Calculated properties

With vdW-DF2, we obtain for a (110)-oriented film of W6Ag (approx. thickness: 8 Å, orientation: {521} (parent cubic basis), substitution: Re for outermost W) a work function Φ of 4.71 eV.
With r2SCAN, we obtain for the Zr2Se (11-20) surface [P63/mmc, #194] (6.9 Å thick film) a work function Φ of 3.55 eV.
Calculations on a (100)-oriented film of BaAuNiSn2 (thickness t ≈ 9 Å (ordered-cell indices)) with optB86b-vdW yield a work function Φ of 3.84 eV.
With r2SCAN, we obtain for the Ca2PtAu (010) surface [Amm2, #38] (3.9 Å thick film) a work function Φ of 2.65 eV.
Calculations on a (100)-oriented film of LaNiCuSi2 (thickness t ≈ 8 Å (ordered-cell indices)) with r2SCAN yield a work function Φ of 3.85 eV.
Calculations on a (0001)-oriented film of Mg2Sc3Pd4 (approximately 9 Å thick, indexed in the ordered unit cell, with Zr on the outermost Sc sites) with HSEsol yield a work function Φ of 2.76 eV.
Calculations on the WCoPt2 (100) surface [I4/mmm, #139] (7.5 Å thick film) with r2SCAN+rVV10 yield a work function Φ of 5.23 eV.
With HSE06, we obtain for a nanosheet of ScTe3 a work function Φ of 4.76 eV.
With HSE06, we obtain for the Y2HfGa2 (100) surface [P4/mbm, #127] (10.9 Å thick film) a work function Φ of 3.09 eV.
With LDA, we obtain for the (100) surface of GaSb [I-4m2] (13.6 Å film) a work function Φ of 4.57 eV. In the lab, GaSb (F-43m) shows a work function of 4 eV (single crystal, (100) face, p-type).
Calculations on the Sr3BiS4 (100) surface [I4/mmm, #139] (9.0 Å thick film) with PBEsol (remark: doubtful) yield a work function Φ of 2.68 eV.
With PBEsol, we obtain for the Pd2Se3 (0001) surface [R-3c, #167] (8.2 Å thick film) a work function Φ of 5.18 eV.
Calculations on a (110)-oriented film of PdNi2Zn3 (thickness ~8 Å, Mn replacing the outermost Ni atoms) with r2SCAN yield a work function Φ of 4.57 eV.
With HSE06, we obtain for the LaPd4In2 (101) surface [I4/mmm, #139] (8.7 Å thick film) a work function Φ of 4.33 eV.
With HSE06, we obtain for the (11-20) surface of ZnInF6 [R-3] (10.5 Å film) a work function Φ of 10.90 eV.
With HSE06, we obtain for the SrCaAg (110) surface [C2/m, #12] (4.0 Å thick film) a work function Φ of 2.59 eV.
With optB88-vdW, we obtain for a (001)-oriented film of LaPtGa2 (thickness t ≈ 9 Å (ordered-cell indices)) a work function Φ of 4.06 eV.
With HSE06, we obtain for the Ti3Ru (010) surface [Cmcm, #63] (13.3 Å thick film) a work function Φ of 4.17 eV.
With r2SCAN, we obtain for the La3Ni4Si2 (010) surface [C2/m, #12] (8.0 Å thick film) a work function Φ of 3.45 eV.
Calculations on the HfRhNiSn (110) surface [F-43m, #216] (4.5 Å thick film) with HSE06 yield a work function Φ of 3.99 eV.
Calculations on the Ti2ZnO (001) surface [Cmcm, #63] (4.1 Å thick film) with HSE06 yield a work function Φ of 3.55 eV.
Calculations on the In3AlN4 (11-20) surface [R-3m, #166] (4.8 Å thick film) with r2SCAN yield a work function Φ of 4.58 eV.
With r2SCAN, we obtain for the LaZn2In (001) surface [Pmma, #51] (7.7 Å thick film) a work function Φ of 3.50 eV.
Calculations on the BaAu2P4 (100) surface [Fddd, #70] (6.5 Å thick film) with rev-vdW-DF2 yield a work function Φ of 4.48 eV.
Calculations on the CoCu (10-11) surface [R-3m, #166] (4.3 Å thick film) with HISS (remark: doubtful) yield a work function Φ of 4.46 eV.
Calculations on the (010) surface of Ga3NAsSb [Imm2] (3.9 Å film) with LDA (remark: doubtful) yield a work function Φ of 4.31 eV.
With LDA, we obtain for a nanosheet of Cu2Bi2O2SSe [P4mm, #99] (2-layer) (remark: doubtful) a work function Φ of 6.12 eV.
With PBEsol, we obtain for the (100) surface of UIrSi3 [I4mm] (4.1 Å film) a work function Φ of 4.52 eV.
Calculations on the LaIrGe2Si (100) surface [I4mm, #107] (4.4 Å thick film) with HSE06 yield a work function Φ of 4.22 eV.
Calculations on the (110) surface of Hf2Zr2NbN5 [I4mm] (4.5 Å film) with r2SCAN+SOC yield a work function Φ of 2.85 eV.
Calculations on the PbCdSnTe3 (010) surface [Imm2, #44] (6.3 Å thick film) with PBEsol yield a work function Φ of 4.21 eV.
Calculations on the MoRh2Zn (110) surface [P4/mmm, #123] (3.9 Å thick film) with HSE06 (remark: doubtful: the k-mesh, or the interpolation on it, may be too coarse) yield a work function Φ of 4.65 eV.